Calculated properties

rev-vdW-DF2 gives H in place of one Ti atom 3.1 Å below the Si/Ti-terminated TiSi(210) surface (axes b < c < a, H sits at the side of the vacancy, whose formation is included) (remark: this method missed its lab check on pure metals) a substitution energy (H taken from gaseous ½ H2, Ti returned to solid Ti) of 3.01 eV and a segregation energy (from the like site 5.1 Å deep, negative if this site is favored) of -0.18 eV.

r²SCAN+rVV10 on rescaled rev-vdW-DF2 geometries predicts that Pd substituting for one Si atom at a depth of 4.5 Å in Mo/Si-terminated tetragonal MoSi2(110) (remark: the same calculation in rev-vdW-DF2 missed its lab check on pure metals) has a substitution energy (Pd taken from solid Pd, Si returned to solid Si) of 2.59 eV.

RPBE on rescaled rev-vdW-DF2 geometries gives Hf in place of one N atom in the top plane of the N-terminated ε-TaN(10-11) surface (Hf relaxes off the site) (remark: the same calculation in rev-vdW-DF2 missed its lab check on pure metals) a substitution energy (Hf taken from solid Hf, N returned to gaseous NH3 minus 3/2 H2) of 2.59 eV.

BEEF-vdW on rescaled rev-vdW-DF2 geometries predicts that substitutional Sc at the Si site 1.6 Å below the Ni/Si-terminated NiSi(010) surface (axes b < a < c) (remark: the same calculation in rev-vdW-DF2 missed its lab check on pure metals) has a substitution energy (Sc taken from solid Sc, Si returned to solid Si) of -0.08 eV and a segregation energy (from the like site 5.0 Å deep, negative if this site is favored) of -0.36 eV.

r²SCAN+rVV10 on rescaled rev-vdW-DF2 geometries predicts that substitutional H at a top-layer Ru site of Al/Ru-terminated RuAl(110) (H sits at the side of the vacancy, whose formation is included) (remark: the same calculation in rev-vdW-DF2 missed its lab check on pure metals; the slab may have a lower magnetic state) has a substitution energy (H taken from gaseous ½ H2, Ru returned to solid Ru) of -0.18 eV and a segregation energy (from the like site 4.2 Å deep, negative if this site is favored) of -1.89 eV.

BEEF-vdW on rescaled rev-vdW-DF2 geometries predicts that Ti in place of one Si atom 5.4 Å below the Si-terminated C49-TiSi2(021) surface (axes a < c < b) (remark: the same calculation in rev-vdW-DF2 missed its lab check on pure metals; the real surface would probably be partly covered by its own adatoms) has a substitution energy (Ti taken from solid Ti, Si returned to solid Si) of 0.60 eV.

rev-vdW-DF2 predicts that a single Ir_Ru defect on a site 2.3 Å under the stepped (10-15) surface of Ru (remark: this method missed its lab check on pure metals) has a substitution energy (Ir taken from solid Ir, Ru returned to solid Ru) of -0.09 eV and a segregation energy (from the like site 3.9 Å deep, negative if this site is favored) of 0.12 eV.

rev-vdW-DF2 gives Zr in place of one Mo atom 2.3 Å below the stepped Mo(321) surface (remark: this method missed its lab check on pure metals; run without spin, though it may be magnetic) a substitution energy (Zr taken from solid Zr, Mo returned to solid Mo) of -0.18 eV and a segregation energy (from the like site 4.0 Å deep, negative if this site is favored) of 0.03 eV.